First-principles data

| crystal | space group | case | method | remark | formation energy [eV] |
|---|---|---|---|---|---|
| Mg$_3$Ru$_2$Ga$_3$ | No. 189 | neutral Ga-on-Mg antisite defect, 24-atom supercell, elemental reference states | HSE06 | doubtful: it includes the strain energy of another functional's geometry | -0.1 |